formula, space group, theory, result
AgHgH3, Pm-3m, PBEsol, density 9.094 g/cc; mean nearest-neighbour distance 2.082 Å; unit cell dimension a 3.846 Å; average distance from the Ag site to its 12 nearest neighbors 2.719 Å
monoclinic MgAgHBr2, "P2/m, No. 10", PBEsol, density 4.760 g/cc; mean nearest-neighbour distance 2.385 Å; unit cell dimension a 3.669 Å; b-axis length 3.815 Å; cell length c 7.502 Å; lattice angle β of the conventional cell 103.3 degrees
cubic ZnCd3S4, "P-43m, No. 215", PBEsol, density 4.731 g/cc; mean nearest-neighbour distance 2.408 Å; unit cell dimension a 5.712 Å; average distance from the S site to its 4 nearest neighbors 2.476 Å
monoclinic Ga3AlPAs3, "Pm, No. 6", PBEsol, density 4.623 g/cc; mean nearest-neighbour distance 2.409 Å; unit cell dimension a 6.871 Å; b-axis length 3.967 Å; cell length c 6.873 Å; lattice angle β of the conventional cell 109.5 degrees